r2SCAN run on Ho5Tl4 in P6_3/mcm, (30-32) face finished: specific surface energy = 1.10 J/m^2
r²SCAN+rVV10 run on BiTeO4 in Cc, (11-1) face (remark: may be polar) finished: specific surface energy = 0.95 J/m^2